Calculated properties

At the r2SCAN+U level, LuTiF6 (Immm) shows a volume per atom of 17 Å^3/atom.